First-principles data

We ran GGA-PBEsol on SrCaN2H (P-1) and found that its longitudinal wave speed cL in a polycrystal is 4.745 km/s, its shear sound speed (polycrystalline) is 2.623 km/s and its θD^el is 347.2 K.
We ran GGA-PBEsol on YSc₂Pt₆Pd₃ (C2/m, #12) and found that its longitudinal wave speed cL in a polycrystal is 4.590 km/s, its shear sound speed (polycrystalline) is 2.389 km/s and its θD^el is 316.8 K.
When AlGa₃AsSb₃ (Pmm2, #25) is calculated with GGA-PBEsol, the longitudinal wave speed cL in a polycrystal is 4.398 km/s, the shear sound speed (polycrystalline) is 2.525 km/s and the θD^el is 278.2 K.
We ran PET-MAD-S 1.6 (machine-learned potential) on IrRhCuSi (F-43m) and found that its longitudinal wave speed cL in a polycrystal is 5.208 km/s, its shear sound speed (polycrystalline) is 2.534 km/s and its θD^el is 364.3 K.
We ran GGA-PBEsol on Pt₃CdAg (P2/m, #10) and found that its longitudinal wave speed cL in a polycrystal is 4.125 km/s, its shear sound speed (polycrystalline) is 1.914 km/s and its θD^el is 255.6 K.
We ran GGA-PBEsol on Ta₃W₂Mo (Cmm2, #35) and found that its longitudinal wave speed cL in a polycrystal is 4.712 km/s, its shear sound speed (polycrystalline) is 2.329 km/s and its θD^el is 305.8 K.
We ran GGA-PBEsol on Be2SeS (Cmmm) and found that its longitudinal wave speed cL in a polycrystal is 6.383 km/s, its shear sound speed (polycrystalline) is 3.513 km/s and its θD^el is 460.6 K.
We ran GGA-PBEsol on TiTaWAl (F-43m, #216) and found that its longitudinal wave speed cL in a polycrystal is 4.902 km/s, its shear sound speed (polycrystalline) is 2.328 km/s and its θD^el is 308.9 K.
When Fe₃NiB₂ (Fmm2, #42) is calculated with GGA-PBEsol, the longitudinal wave speed cL in a polycrystal is 7.399 km/s, the shear sound speed (polycrystalline) is 4.053 km/s and the θD^el is 655.4 K.
When antiperovskite Sc₃TlC is calculated with PET-OMAD-S (machine-learned potential), the longitudinal wave speed cL in a polycrystal is 5.690 km/s, the shear sound speed (polycrystalline) is 3.562 km/s and the θD^el is 444.0 K.
When Ir₄Cu₅Pd (P2/m, #10) is calculated with GGA-PBEsol, the longitudinal wave speed cL in a polycrystal is 5.053 km/s, the shear sound speed (polycrystalline) is 2.687 km/s and the θD^el is 380.3 K.
We ran GGA-PBEsol on ZnPSe (Pmn21) and found that its longitudinal wave speed cL in a polycrystal is 4.488 km/s, its shear sound speed (polycrystalline) is 2.279 km/s and its θD^el is 286.0 K.
We ran GGA-PBEsol on ScPtAs (F-43m, #216) and found that its longitudinal wave speed cL in a polycrystal is 4.617 km/s, its shear sound speed (polycrystalline) is 2.303 km/s and its θD^el is 289.0 K.
When HfAuCoZn (F-43m, #216) is calculated with PET-OMat-S (machine-learned potential) (remark: not the ground state), the longitudinal wave speed cL in a polycrystal is 3.613 km/s, the shear sound speed (polycrystalline) is 1.266 km/s and the θD^el is 169.9 K.
We ran PET-OMAD-S (machine-learned potential) on VW (Fd-3m) and found that its longitudinal wave speed cL in a polycrystal is 4.835 km/s, its shear sound speed (polycrystalline) is 2.182 km/s and its θD^el is 301.2 K.
We ran MACE-MPA-0 (machine-learned potential) on NdNi₄Ag (F-43m, #216) and found that its longitudinal wave speed cL in a polycrystal is 4.635 km/s, its shear sound speed (polycrystalline) is 2.419 km/s and its θD^el is 327.7 K.
When RbVN₂ (Fd-3m, #227) is calculated with rev-vdW-DF2, the longitudinal wave speed cL in a polycrystal is 6.399 km/s, the shear sound speed (polycrystalline) is 3.123 km/s and the θD^el is 399.8 K.
When W₂TaMo₃ (Cmm2, #35) is calculated with GGA-PBEsol, the longitudinal wave speed cL in a polycrystal is 5.523 km/s, the shear sound speed (polycrystalline) is 2.920 km/s and the θD^el is 387.4 K.
When Ba₂MgTeO₆ (Fm-3m, #225) is calculated with PET-OMat-S (machine-learned potential), the longitudinal wave speed cL in a polycrystal is 5.686 km/s, the shear sound speed (polycrystalline) is 3.313 km/s and the θD^el is 454.1 K.
We ran rVV10 on Sr₇CaP₄ (R3m, #160) and found that its longitudinal wave speed cL in a polycrystal is 3.324 km/s, its shear sound speed (polycrystalline) is 1.809 km/s and its θD^el is 174.7 K.
When La₂TeSeO₆F₂ (P1, #1) is calculated with GGA-PBEsol, the longitudinal wave speed cL in a polycrystal is 3.271 km/s, the shear sound speed (polycrystalline) is 1.843 km/s and the θD^el is 228.7 K.
We ran HSE06 hybrid DFT on Ag3AsSe4 (P-43m) and found that its longitudinal wave speed cL in a polycrystal is 3.259 km/s, its shear sound speed (polycrystalline) is 1.429 km/s and its θD^el is 161.0 K.
When ZnAgIn₂Al₆ (Amm2, #38) is calculated with GGA-PBEsol, the longitudinal wave speed cL in a polycrystal is 4.576 km/s, the shear sound speed (polycrystalline) is 2.302 km/s and the θD^el is 287.1 K.
We ran DFT-LDA on Mg₂AgSb (Fm-3m, #225) and found that its longitudinal wave speed cL in a polycrystal is 4.030 km/s, its shear sound speed (polycrystalline) is 1.993 km/s and its θD^el is 245.0 K.